[DFT (PBEsol)] Sr3Fe2PbO9 (P-3m1) (remark: doubtful: it relaxed to a cell whose proportions differ from the given one's by over 8%): transverse acoustic velocity vT in polycrystalline form = 2.979 km/s, elastic-constant Debye temperature TD = 419.3 K
[EAM (force field)] ZrTiTa4Mo6 (C2/m, No. 12), external pressure of 2.5 GPa (remark: without LO-TO splitting): top zone-centre optical mode = 278 cm^-1
[hybrid DFT (HSE06)] Ta3MoGe2C2 (P3m1): calculated electronic band gap = 0.00 eV
[BLYP] MgTiIrZn (F-43m, No. 216): lowest q = 0 optical phonon frequency ν_opt (minus sign if imaginary) = 95.04 cm^-1
[PET-OMAD-S (machine-learned potential)] PbGeSi4 (P3m1, No. 156): E_f = 0.22 eV atom⁻¹
[SOGGA] chalcopyrite beryllium silicon nitride: lowest q = 0 optical phonon frequency ν_opt (minus sign if imaginary) = 428.2 cm^-1
[DFT (r2SCAN)] BaSi6N8O (Imm2, No. 44), -1.2% (001) biaxial strain: lowest q = 0 optical phonon frequency ν_opt (minus sign if imaginary) = 78.28 cm^-1, average high-frequency dielectric constant = 3.972, directionally averaged long-wavelength refractive index = 1.993
[DFT (r2SCAN)] Mg2SiO4 (dimagnesium silicate) (Cmc21, No. 36), +2.4% (001) biaxial strain: a = 2.831 Å, cell parameter along the b axis = 9.601 Å, lattice parameter c = 9.253 Å, crystal density = 3.716 g/cm^3, nearest-neighbor distance averaged over all atoms = 1.856 Å, shortest Mg nearest-neighbour distance = 2.017 Å; vs experiment: unstrained Mg2SiO4 (forsterite, Pnma): density = 3.22 g/cm³ (specific gravity)
[DFT (PBEsol)] Mg4Cd2TeSe5 (P1, No. 1) (remark: without LO-TO splitting): top zone-centre optical mode = 291 cm^-1
[optB88-vdW] Zr2C (dizirconium carbide) (P-3m1, No. 164): mean atomic volume = 17.2 A^3/atom
[DFT (PBEsol)] CsScS2O8 (P-3m1): E_f = -2.15 eV atom⁻¹; vs experiment: CsScS2O8 (phase not stated): formation enthalpy = -2592 kJ/mol, or -2.239 eV/atom
[hybrid DFT (HSE06)] Na3ScO3 (Pm-3m, No. 221): calculated electronic band gap = 3.70 eV
[hybrid DFT (HSE06)] ordered Si0.25Ge0.75 (R-3m, No. 166): E_f = 0.01 eV atom⁻¹
[r2SCAN+rVV10] TaNi2Cu (I-4m2, No. 119): mean density of states in a window of roughly ±0.2 eV centred on EF = 0.918 states/eV per atom, avg. Fermi velocity vF = 1.988 10⁵ m/s
[DFT-LDA] Mg3Cd3S4Te2 (P3m1, No. 156): E_f = -0.82 eV atom⁻¹
[hybrid DFT (HSE06)] Fr2MoOI5 (I4mm, No. 107), -4.5% [110] uniaxial strain (remark: not the ground state): maximum atom-resolved spin moment = 0.472 Bohr magnetons, E(ε) − E(0) = 2.152 meV/atom, axial stress under uniaxial loading (tensile positive) = -0.319 GPa
[PET-OMAD-S (machine-learned potential)] Zr5AlC2 (P-6m2): stiffness matrix element C44 = 40.23 GPa, polycrystalline Poisson's ratio ν (Hill average) = 0.282, longitudinal sound velocity vl (polycrystalline) = 5.469 km/s, transverse acoustic velocity vT in polycrystalline form = 3.014 km/s, elastic-constant Debye temperature TD = 385.0 K
[DFT (PBEsol)] Sn2P2TeSe (Imm2, No. 44): mean density of states in a window of roughly ±0.2 eV centred on EF = 0.414 states/eV per atom
[DFT (PBEsol)] Sr2Y2AgAuSe6 (Amm2, No. 38): bulk elastic modulus = 52 GPa
[DFT (r2SCAN)] cubic double perovskite Cs2KInCl6: calculated electronic band gap = 4.31 eV
[mBJ] Cd2Sn2P3Sb (C2), +3% biaxial strain in the (010) plane: calculated electronic band gap = 0.56 eV
[PET-MAD-S 1.6 (machine-learned potential)] MgLaCuAu (R3m, No. 160): lowest q = 0 optical phonon frequency ν_opt (minus sign if imaginary) = 84.73 cm^-1
[SevenNet-l3i5 (machine-learned potential)] K5AgO2S (P4/mmm, No. 123), lattice fixed to that of K5AuO2S (remark: without LO-TO splitting): top zone-centre optical mode = 541 cm^-1
[DFT (PBEsol)] CaP2 (P21/m): E_f = -0.78 eV atom⁻¹